Calculated properties

Calculations on the initial uptake of bis(acetylacetonato)dicarbonylruthenium with no inhibitor on TiN(111), with a full layer of O in the places of the next N, and H on one O in three versus amorphous SiO2 with 4.1 OH per nm² (precursor at 10 Pa) with transition-state theory on r²SCAN+rVV10 (no better than guessing on published processes) (remark: this method missed its lab check on sticking probabilities; first steps on ideal surfaces, not a film's selectivity; one patch of a glass that a learned potential made; the slab has a lower form; this approach missed its lab check on selectivity; uptake on SiO2 is rough; uptake on oxidised TiN is rough) yield a log10 of the uptake rate ratio, surface-oxidized TiN versus SiO2, 250 °C of 3.7 and a log10 of the uptake rate ratio, surface-oxidized TiN versus SiO2, 350 °C of 1.8.